DFT results

interstitial H in amorphous Ga-Sn oxide (Ga:Sn = 1:1) | DD-PBE0 (remark: a learned potential made the glass; leaves out levels buried in the valence band) | standard deviation over sites of the occupied Kohn-Sham level of H, charge -1: 0.24 eV